Relaxed structures from a DFT study of atomic N adsorbed on Si(100)-(2×1), with one Br on each dimer atom

They can include metastable forms and reference structures, such as a clean host or a free molecule. Learned potentials proposed many of the starting structures, and made any amorphous part.

A slab (Br8H16NSi56, net moment 1 μB), relaxed in r2SCAN+rVV10 with the first 32 atoms held:
81
Lattice="10.8715 0 0 0 10.8715 0 0 0 28" pbc="T T F"
H 0.806 0.806 5.004
H 6.24 0.804 5
H 1.912 1.912 5.004
H 7.349 1.914 5
H 3.524 3.524 5.004
H 8.958 3.522 5
H 4.63 4.63 5.004
H 10.067 4.632 5
H 0.804 6.24 5
H 6.242 6.242 5.004
H 1.914 7.349 5
H 7.348 7.348 5.004
H 3.522 8.958 5
H 8.959 8.959 5.004
H 4.632 10.067 5
H 10.066 10.066 5.004
Si 0 0 5.927
Si 5.436 0 5.927
Si 2.718 2.718 5.927
Si 8.154 2.718 5.927
Si 0 5.436 5.927
Si 5.436 5.436 5.927
Si 2.718 8.154 5.927
Si 8.154 8.154 5.927
Si 4.077 1.359 7.286
Si 9.513 1.359 7.286
Si 1.359 4.077 7.286
Si 6.795 4.077 7.286
Si 4.077 6.795 7.286
Si 9.513 6.795 7.286
Si 1.359 9.513 7.286
Si 6.795 9.513 7.286
Si 8.137 0.018 8.644
Si 5.46 2.694 8.645
Si 10.864 2.734 8.642
Si 8.161 5.42 8.642
Si 2.694 5.46 8.645
Si 0.017 8.137 8.644
Si 5.421 8.161 8.642
Si 2.733 10.864 8.642
Si 4.077 4.077 9.921
Si 9.512 9.512 9.937
Si 1.37 1.37 9.955
Si 9.513 4.077 10.04
Si 6.784 6.784 9.955
Si 4.077 9.513 10.039
Si 6.802 1.353 10.074
Si 1.352 6.801 10.074
Si 0 0.003 11.267
Si 2.744 2.743 11.287
Si 5.41 5.411 11.287
Si 8.153 8.151 11.268
Si 8.189 2.711 11.446
Si 10.836 5.443 11.446
Si 2.711 8.189 11.445
Si 5.443 10.837 11.445
Si 9.575 1.297 12.748
Si 4.037 1.374 12.699
Si 1.366 4.028 12.696
Si 6.788 4.126 12.697
Si 4.117 6.781 12.697
Si 9.45 6.857 12.748
Si 6.85 9.442 12.743
Si 1.303 9.584 12.743
Si 2.231 0.515 13.943
Si 0.508 2.221 13.944
Si 7.645 5.933 13.944
Si 5.923 7.638 13.942
Si 10.37 8.669 13.946
Si 8.655 10.357 13.945
Si 5.212 2.954 14.014
Si 2.941 5.201 14.013
N 4.08 4.081 14.358
Br 6.062 2.131 15.864
Br 2.082 6.02 15.859
Br 2.764 0.032 16.04
Br 0.007 2.731 16.043
Br 8.144 5.421 16.043
Br 5.387 8.12 16.04
Br 10.721 8.365 16.112
Br 8.301 10.663 16.11
